{"formula": "a-In-Ga-O (cation ratio In:Ga = 1:1)", "case": "In atom (neighbours O at 2.10, 2.12, 2.13, 2.19, 2.22 and 2.45 Å; nearest metal Ga at 3.02 Å), undefected host, quenched structure no. 5", "xc": "LAK ΔSCF on r²SCAN geometries", "remark": "not checked against measurements; a learned potential made the glass", "EB(In 3d) − ⟨EB(In 3d, defect-free film)⟩ [eV]": -0.02}
{"formula": "amorphous In-Ga-Zn oxide (In:Ga:Zn = 2:1:3)", "case": "In atom (neighbours O at 2.14, 2.18, 2.18, 2.19 and 2.25 Å; H at 1.95 Å; nearest metal Zn at 3.06 Å; 1.95 Å from the defect) at an O vacancy holding one H (charge +1; as H on metal; the missing O was bonded to 3 In and 1 Zn; nearest metals In at 2.0 Å, In at 2.1 Å, Zn at 2.5 Å, In at 2.6 Å and Zn at 3.2 Å)", "xc": "r²SCAN ΔSCF", "remark": "not checked against measurements; a learned potential made the glass; without the cell's charged background, about 0.2 eV higher per unit of positive charge", "EB(In 3d) − ⟨EB(In 3d, defect-free film)⟩ [eV]": 0.09}
{"formula": "amorphous 2:1:1 indium-gallium-zinc oxide", "case": "In atom (with a share of the trapped electrons; neighbours O at 2.13, 2.18, 2.23 and 2.28 Å; H at 2.10 Å; nearest metal In at 3.02 Å; 1.98 Å from the defect) at an O vacancy holding one H (charge -1; as H on metal; the missing O was bonded to 2 In and 1 Ga; nearest metals In at 2.0 Å, In at 2.1 Å, Ga at 2.1 Å, Zn at 2.7 Å and Zn at 3.2 Å)", "xc": "r²SCAN ΔSCF", "remark": "not checked against measurements; a learned potential made the glass; it may ionize in a larger cell; metals trap two of the electrons, and in HSE06 such forms are almost never as stable as charge +1; without the cell's charged background, about 0.2 eV higher per unit of positive charge", "EB(In 3d) − ⟨EB(In 3d, defect-free film)⟩ [eV]": -0.31}
{"formula": "amorphous 3:1:2 indium-gallium-zinc oxide", "case": "In atom (with a share of the trapped electrons; neighbours O at 2.14, 2.14, 2.23, 2.56 and 2.62 Å; nearest metal In at 3.05 Å; 1.74 Å from the defect) at an O vacancy with one H 2.0 Å away (charge -1; as H on metal; the missing O was bonded to 3 In; the metals nearest to the vacant site are In at 1.7 Å, In at 1.7 Å, In at 2.2 Å, Ga at 3.6 Å and Ga at 3.6 Å)", "xc": "LAK ΔSCF on r²SCAN geometries", "remark": "not checked against measurements; a learned potential made the glass; metals trap two of the electrons, and in HSE06 such forms are almost never as stable as charge +1; without the cell's charged background, about 0.2 eV higher per unit of positive charge", "EB(In 3d) − ⟨EB(In 3d, defect-free film)⟩ [eV]": -0.51}
{"formula": "amorphous Al2O3/amorphous InGaZnO4 heterostructure", "case": "In atom (bonded to 5 O at 2.07 to 2.37 Å and 1 N at 2.29 Å; bonded to the added N; 0.5 Å into the amorphous Al2O3 from the interface) at an O vacancy with added N (charge +5; 1.8 Å into the amorphous Al2O3 from the interface) in a stack", "xc": "PBEsol ΔSCF on HSE06 geometries", "remark": "atoms' shifts narrowly missed their lab check; one small model of the interface; includes a wider rearrangement of the stack; an unsure alignment; atoms move off their sites; a final state kept from drawing electrons into an empty level; the band offset between the layers probably has the wrong sign", "ΔEB(In 3d) referenced to the average line position inside the a-InGaZnO4 layer without the defect [eV]": 1.23, "In 3d binding energy shift due to initial-state effects, relative to the line averaged over the interior of the amorphous InGaZnO4 before the defect is introduced [eV]": 1.12, "core-hole screening part of the indium 3d XPS peak shift from the mean position inside the defect-free amorphous InGaZnO4 layer [eV]": 0.11}
{"formula": "amorphous In-Ga-Zn oxide (In:Ga:Zn = 5:1:6)", "case": "In atom (with a share of the trapped electrons; neighbours O at 2.06, 2.13, 2.25 and 2.27 Å; nearest metal Zn at 3.18 Å; 1.96 Å from the defect) at an O vacancy with one H 3.2 Å away (charge -1; as H on metal; the missing O was bonded to 1 In, 1 Ga and 1 Zn; the metals nearest to the vacant site are In at 1.7 Å, In at 2.0 Å, In at 2.3 Å, Zn at 2.3 Å and Zn at 3.7 Å)", "xc": "r²SCAN ΔSCF", "remark": "not checked against measurements; a learned potential made the glass; the structure isn't a minimum in HSE06; metals trap two of the electrons, and in HSE06 such forms are almost never as stable as charge +1; without the cell's charged background, about 0.2 eV higher per unit of positive charge", "EB(In 3d) − ⟨EB(In 3d, defect-free film)⟩ [eV]": -0.39}
{"formula": "amorphous In-Zn oxide (In:Zn = 5:1)", "case": "In atom (neighbours O at 2.11, 2.12, 2.17, 2.24 and 2.39 Å; H at 1.81 Å; nearest metal In at 3.29 Å; 1.81 Å from the defect) at interstitial H (charge -1; as H on metal; nearest metals In at 1.8 Å, In at 2.1 Å, In at 2.8 Å, In at 3.1 Å and In at 3.2 Å)", "xc": "LAK ΔSCF on r²SCAN geometries", "remark": "not checked against measurements; a learned potential made the glass; usually not the lowest form at this charge; without the cell's charged background, about 0.2 eV higher per unit of positive charge", "EB(In 3d) − ⟨EB(In 3d, defect-free film)⟩ [eV]": -0.40}
{"formula": "a-In-Ga-O (cation ratio In:Ga = 3:1)", "case": "In atom (neighbours O at 2.06, 2.08, 2.10, 2.16 and 2.32 Å; nearest metal In at 3.22 Å), undefected host, quenched structure no. 6", "xc": "LAK ΔSCF on r²SCAN geometries", "remark": "not checked against measurements; a learned potential made the glass", "EB(In 3d) − ⟨EB(In 3d, defect-free film)⟩ [eV]": -0.22}
{"formula": "amorphous In-Ga-Zn oxide (In:Ga:Zn = 10:1:1)", "case": "In atom (neighbours O at 2.09, 2.11, 2.19, 2.25, 2.26 and 2.37 Å; nearest metal Zn at 3.05 Å; 3.0 Å from the defect) at interstitial H (charge +1; as a hydroxyl; nearest metals Zn at 2.5 Å, In at 2.8 Å, In at 2.9 Å, In at 2.9 Å and In at 3.0 Å)", "xc": "HSE06 ΔSCF on r²SCAN geometries", "remark": "not checked against measurements; a learned potential made the glass; without the cell's charged background, about 0.2 eV higher per unit of positive charge", "EB(In 3d) − ⟨EB(In 3d, defect-free film)⟩ [eV]": -0.06}
{"formula": "amorphous In-Ga-Zn oxide (In:Ga:Zn = 4:1:1)", "case": "In atom (neighbours O at 2.08, 2.10, 2.14, 2.17 and 2.21 Å; nearest metal Zn at 3.16 Å; 2.41 Å from the defect) at an O vacancy (charge +2; the missing O was bonded to 2 In and 1 Ga; nearest metals Ga at 2.2 Å, In at 2.3 Å, In at 2.4 Å, Zn at 3.0 Å and In at 3.0 Å)", "xc": "LAK ΔSCF on r²SCAN geometries", "remark": "not checked against measurements; a learned potential made the glass; includes a lasting rearrangement of the glass; without the cell's charged background, about 0.2 eV higher per unit of positive charge", "EB(In 3d) − ⟨EB(In 3d, defect-free film)⟩ [eV]": 0.29}
{"formula": "amorphous 2:3:1 indium-gallium-zinc oxide", "case": "nearest metal to an H on metal at an O vacancy holding two H (charge 0)", "xc": "r²SCAN ΔSCF", "remark": "not checked against measurements; a learned potential made the glass; some sites include a lasting rearrangement of the glass", "highest indium 3d binding-energy shift among the 5 sites occupied by indium, with that element's mean in the defect-free film taken as zero [eV]": 0.19, "1σ width of the In 3d core-level shift (CLS) distribution for the 5 sites where that species is In [eV]": 0.16}
{"formula": "amorphous In-Ga-Zn oxide (In:Ga:Zn = 3:2:1)", "case": "metal with a share of the trapped electrons at interstitial H (charge -1; with two electrons trapped on metals)", "xc": "HSE06 ΔSCF on r²SCAN geometries", "remark": "not checked against measurements; a learned potential made the glass; without the cell's charged background, about 0.2 eV higher per unit of positive charge; most sites may ionize in a larger cell; some sites include a lasting rearrangement of the glass; most sites are probably less stable than at charge +1", "mean In 3d core-level binding-energy shift over 45 In sites (relative to the In mean in the defect-free film) [eV]": -0.43, "min. ΔBE(In 3d) (45 In sites, vs. mean In BE of the defect-free film) [eV]": -0.98, "highest indium 3d binding-energy shift among the 45 sites occupied by indium, with that element's mean in the defect-free film taken as zero [eV]": 0.10, "In 3d XPS binding-energy shift from the element's average in the defect-free film (mean over the 10 sites 3-fold coordinated by O) [eV]": -0.48, "In 3d XPS binding-energy shift from the element's average in the defect-free film (mean over the 22 sites 4-fold coordinated by O) [eV]": -0.39, "In 3d XPS binding-energy shift from the element's average in the defect-free film (mean over the 11 sites 5-fold coordinated by O) [eV]": -0.44}
{"formula": "sphalerite-type CdTe", "case": "Va(Te)–In(Cd) center, charge +1, atom: In with 3 Te at 3.11 Å, part of the defect", "xc": "HSE06 ΔSCF on r²SCAN geometries", "remark": "such values missed their lab check, which had only other elements", "ΔEB(In 3d) relative to In_Cd (q = +1) [eV]": -0.74}
{"formula": "InGaZnO4 quenched into the amorphous state at 270 K ps⁻¹", "case": "In atom (with a share of the trapped electrons; neighbours O at 2.15, 2.22 and 2.33 Å; nearest metal Zn at 3.01 Å; 2.03 Å from the defect) at an O vacancy with one H 4.0 Å away (charge -1; as H on metal; the missing O was bonded to 2 In and 1 Ga; the metals nearest to the vacant site are Zn at 1.7 Å, In at 2.0 Å, In at 2.5 Å, Zn at 3.0 Å and Ga at 3.5 Å)", "xc": "r²SCAN ΔSCF", "remark": "not checked against measurements; a learned potential made the glass; it may ionize in a larger cell; metals trap two of the electrons, and in HSE06 such forms are almost never as stable as charge +1; without the cell's charged background, about 0.2 eV higher per unit of positive charge", "EB(In 3d) − ⟨EB(In 3d, defect-free film)⟩ [eV]": -0.99}
{"formula": "a-In-Zn-O (cation ratio In:Zn = 2:1)", "case": "In atom (neighbours O at 2.06, 2.07, 2.13, 2.17 and 2.30 Å; nearest metal In at 3.19 Å; 2.55 Å from the defect) at interstitial H (charge +1; as a hydroxyl; nearest metals In at 2.6 Å, In at 2.6 Å, In at 2.9 Å, In at 3.4 Å and In at 3.5 Å)", "xc": "HSE06 ΔSCF on r²SCAN geometries", "remark": "not checked against measurements; a learned potential made the glass; without the cell's charged background, about 0.2 eV higher per unit of positive charge", "EB(In 3d) − ⟨EB(In 3d, defect-free film)⟩ [eV]": -0.13}
{"formula": "ZB InP", "case": "P(In)–Cd(In) center, charge +1, atom: In with 4 P at 2.54 to 2.66 Å, 4.1 Å from the defect", "xc": "PBEsol ΔSCF on r²SCAN geometries", "remark": "such values missed their lab check, which had only other elements; one k-point can split like atoms by about 0.3 eV", "In 3d binding energy shift with respect to the pristine bulk [eV]": 0.35}
{"formula": "monoclinic HfO2", "case": "S(O)–In(Hf) center, charge -1, on the O site with 3 Hf at 2.04 to 2.14 Å, atom: In with 5 O at 2.08 to 2.35 Å and 1 S at 2.32 Å, part of the defect", "xc": "PBEsol ΔSCF on r²SCAN geometries", "remark": "such values missed their lab check, which had only other elements", "ΔEB(In 3d) relative to In_Hf (q = -1) [eV]": -0.05}
{"formula": "amorphous 3:1:1 indium-gallium-zinc oxide", "case": "In atom (neighbours O at 2.07, 2.08, 2.10, 2.13 and 2.23 Å; nearest metal Zn at 3.05 Å; 2.74 Å from the defect) at interstitial H (charge +1; as a hydroxyl; nearest metals In at 2.6 Å, Ga at 2.7 Å, In at 2.7 Å, In at 2.9 Å and In at 3.0 Å)", "xc": "HSE06 ΔSCF on r²SCAN geometries", "remark": "not checked against measurements; a learned potential made the glass; without the cell's charged background, about 0.2 eV higher per unit of positive charge", "EB(In 3d) − ⟨EB(In 3d, defect-free film)⟩ [eV]": 0.53}
{"formula": "glassy In2O3", "case": "metal atom (of those within 4 Å) whose 1s level changes most at interstitial H (charge +1)", "xc": "r²SCAN ΔSCF", "remark": "not checked against measurements; a learned potential made the glass; without the cell's charged background, about 0.2 eV higher per unit of positive charge; some sites aren't minima in HSE06; some sites include a lasting rearrangement of the glass", "mean In 3d core-level binding-energy shift over 29 In sites (relative to the In mean in the defect-free film) [eV]": 0.27, "min. ΔBE(In 3d) (29 In sites, vs. mean In BE of the defect-free film) [eV]": -0.13, "highest indium 3d binding-energy shift among the 29 sites occupied by indium, with that element's mean in the defect-free film taken as zero [eV]": 0.86, "In 3d XPS binding-energy shift from the element's average in the defect-free film (mean over the 13 sites 5-fold coordinated by O) [eV]": 0.29, "In 3d XPS binding-energy shift from the element's average in the defect-free film (mean over the 14 sites 6-fold coordinated by O) [eV]": 0.20}
{"formula": "amorphous HfO2/amorphous In3GaZn2O8 heterostructure", "case": "In atom (bonded to 6 O at 2.03 to 2.36 Å; bonded to the added O; 0.9 Å into the amorphous In3GaZn2O8 from the interface) at interstitial O (charge -2; 0.7 Å into the amorphous HfO2 from the interface) in a stack", "xc": "PBEsol ΔSCF on HSE06 geometries", "remark": "atoms' shifts narrowly missed their lab check; one small model of the interface; includes a wider rearrangement of the stack", "ΔEB(In 3d) referenced to the average line position inside the a-In3GaZn2O8 layer without the defect [eV]": -0.75, "In 3d binding energy shift due to initial-state effects, relative to the line averaged over the interior of the amorphous In3GaZn2O8 before the defect is introduced [eV]": -0.78, "core-hole screening part of the indium 3d XPS peak shift from the mean position inside the defect-free amorphous In3GaZn2O8 layer [eV]": 0.03}
{"formula": "Al2O3 on As-terminated In0.5Ga0.5As(001)", "case": "In atom (bonded to 1 H at 2.11 Å and 3 As at 2.56 to 2.58 Å; bonded to the added H; 8.0 Å into the In0.5Ga0.5As from the interface) at interstitial H (charge +1; 9.0 Å into the In0.5Ga0.5As from the interface) in a stack", "xc": "r²SCAN ΔSCF on HSE06 geometries", "remark": "atoms' shifts narrowly missed their lab check; one small model of the interface; the alloy is an ordered stand-in", "In 3d binding energy shift referenced to the average in the interior of defect-free In0.5Ga0.5As [eV]": 0.72}
{"formula": "a-In-Zn-O (cation ratio In:Zn = 1:2)", "case": "In atom (neighbours O at 2.11, 2.11, 2.14 and 2.19 Å; H at 1.88 Å; nearest metal Zn at 2.88 Å; 1.88 Å from the defect) at interstitial H (charge -1; as H on metal; nearest metals In at 1.9 Å, Zn at 2.0 Å, In at 2.2 Å, In at 3.2 Å and In at 3.2 Å)", "xc": "HSE06 ΔSCF on r²SCAN geometries", "remark": "not checked against measurements; a learned potential made the glass; usually not the lowest form at this charge; without the cell's charged background, about 0.2 eV higher per unit of positive charge", "EB(In 3d) − ⟨EB(In 3d, defect-free film)⟩ [eV]": -0.20}
{"formula": "amorphous SiO2/amorphous InGaZnO4 heterostructure", "case": "In atom (bonded to 4 O at 2.12 to 2.18 Å and 1 N at 2.14 Å; bonded to the added N; 0.9 Å into the amorphous InGaZnO4 from the interface) at an O vacancy with added NH (charge 0; 1.6 Å into the amorphous InGaZnO4 from the interface) in a stack", "xc": "HSE06 ΔSCF", "remark": "atoms' shifts narrowly missed their lab check; one small model of the interface", "ΔEB(In 3d) referenced to the average line position inside the a-InGaZnO4 layer without the defect [eV]": 0.81}
{"formula": "amorphous 5:1:3 indium-gallium-zinc oxide", "case": "In atom (with a share of the trapped electrons; neighbours O at 2.16, 2.17 and 2.57 Å; H at 1.74 Å; nearest metal In at 2.76 Å; 1.53 Å from the defect) at an O vacancy with one H 2.4 Å away (charge -1; as H on metal; the missing O was bonded to 2 In, 1 Ga and 1 Zn; the metals nearest to the vacant site are In at 1.5 Å, In at 1.8 Å, Zn at 2.6 Å, Ga at 2.9 Å and Zn at 3.7 Å)", "xc": "LAK ΔSCF on r²SCAN geometries", "remark": "not checked against measurements; a learned potential made the glass; it may ionize in a larger cell; metals trap two of the electrons, and in HSE06 such forms are almost never as stable as charge +1; without the cell's charged background, about 0.2 eV higher per unit of positive charge", "EB(In 3d) − ⟨EB(In 3d, defect-free film)⟩ [eV]": -0.65}